Ga5Al3As8 (R3m, rhombohedral) (ordered R3m structure with 25% unlike-atom pairs) was studied in hybrid DFT (HSE06), where its D_calc equals 4.674 g/cm3, its average nearest-neighbor distance equals 2.456 Å, its lattice constant a equals 4.014 Å and its unit-cell parameter c equals 78.60 Å.
Sr6MoW3O18 (R3, rhombohedral) was studied in DFT (r2SCAN), where its D_calc equals 6.393 g/cm3, its average nearest-neighbor distance equals 2.024 Å, its lattice constant a equals 9.855 Å, its unit-cell parameter c equals 13.54 Å and its mean Sr-site bond distance (CN = 12) equals 2.847 Å.